Compound	Method	Remark	Δn
montebrasite (LiAl(PO4)(OH))	DFT-r2SCAN	of the electrons alone, at long wavelengths	0.0282